Simulation summary

DFT (PBEsol) gives Ni$_2$CuZn$_3$ [No. 123] (biaxially strained by -1% in the (110) plane) a strain normal to the (110) plane of 0.962 %.
DFT (PBEsol) gives Ge$_4$TeSe$_3$ [No. 160] (uniaxially strained by +3.6% along [0001], zero transverse strain) a mean distance to the nearest neighbour of 2.669 Å, a shortest distance from Ge to its first shell of neighbours of 2.645 Å and a longest distance from Ge to its first shell of neighbours of 3.151 Å.
PET-OMat-S (machine-learned potential) predicts that Cu3In5Sn3Sb [Amm2] has a lowest optical phonon at the zone centre (negative if imaginary) of 16.15 cm⁻¹.
DFT (PBEsol) gives Zr$_3$VN [No. 63] (remark: doubtful: it includes the strain energy of another functional's geometry) a formation energy of -0.70 eV per atom.
DFT (PBEsol) gives a 2D form of Sb$_4$Se$_3$Te$_3$ an electron affinity of 4.75 eV.
rev-vdW-DF2 predicts that SnSSe [P3m1] (on the lattice of ZrSSe) has an elastic constant C33 of 40.23 GPa and an elastic constant C44 of 10.56 GPa.
EAM (force field) gives Ag3Cu4Al5 [Cmm2] a volume of 15.8 Å³ per atom.
MACE-MPA-0 (machine-learned potential) predicts that MgZnSe$_2$ [No. 8] has a bulk modulus of 49 GPa.